{"formula": "F interstitial near the amorphous HfO2/amorphous In3GaZn2O8 interface", "case": "within amorphous HfO2, 0.6 Å off interface 2, attached to 1 Hf in charge state q = +1, to 2 Hf in charge state q = -1", "xc": "HISS", "remark": "one site in one model; a metastable level in HSE06; includes a wider rearrangement of the stack; not converged with the cell's size; the same calculation in HSE06 missed its lab check", "E(0/-1) − EV, with EV of amorphous In3GaZn2O8 [eV]": 1.41}
{"formula": "nitrogen substituting for oxygen near the interface of amorphous Al2O3 on amorphous In3GaZn2O8", "case": "a-In3GaZn2O8 side, 2.4 Å from interface 1, local coordination 2 Ga + 1 Zn", "xc": "r2SCAN meta-GGA", "remark": "one site in one model; one charge is only metastable; the glass itself may hold the carrier; the same calculation in HSE06 missed its lab check", "E(0/-1) − EV, with EV of amorphous In3GaZn2O8 [eV]": 1.22}